Computed values

According to r²SCAN+rVV10, ScSbS3 [Pnma] has a volume of 23.0 Å³ per atom.
At the r²SCAN level, Cr3GaN [P-4m2] shows a volume of 12.5 Å³ per atom.